First-principles data

1. Rb6Cl2I3Br (C2): HSE (remark: doubtful: it includes the strain energy of another functional's geometry) mixing enthalpy with respect to Immm Rb3ClBr2 and Immm Rb3ClI2 3.129 meV per atom